Calculated properties

crystal; case; functional; remark; calculated Γ-point band gap of the cell before the molecule is introduced [eV]; calculated band gap Eg of the simulation cell (Γ point, pre-reactive complex) [eV]; calculated electronic gap of the cell at k = 0 in the transition state (TS) [eV]; calculated Γ–Γ gap of the periodic cell in the product configuration [eV]
low-density amorphous form of SiO₂; reaction Si-O + H2 → Si-H + H-O of one molecule with one Si-O bond, for one 1.63 Å Si–O bond chosen for its low-energy transition state, attacked Si coordinated by 4 O, leaving O by 2 Si, Si–O–Si angle 125°; PBE0-D3(BJ) on r2SCAN+rVV10 geometries; the glass is a bond-switching model; 8.24; 8.29; 7.77; 8.19